Sc2CF2 (R-3m, no. 166), +2.25% shear strain between [11-20] and [0001]
functional: GLLB-SC
calculated bandgap: 2.15 eV